Computed values

IrZr3N [Cmcm], niobium dopant on a zirconium site (15-fold site), 1 out of 18
functional: r2SCAN+SOC
density of states within about 0.4 eV of the Fermi level: 0.532 states/eV per atom

V2AgO6 [P-1], (100) surface, 3.5 Å film
functional: HSE06
remark: doubtful
magnetic moment: 0.11 μB per atom